K$_{3}$NaO [#221] by r2SCAN meta-GGA → net magnetic moment μ 0.00 Bohr magnetons per atom